Computed values

Crystal & Space group & System & Method & net spin moment [μ_B/atom] \\
\hline
FePS$_{4}$ & C2/m & in the unit cell of FePSe$_{4}$ & DFT-HSE06 & 0.17 \\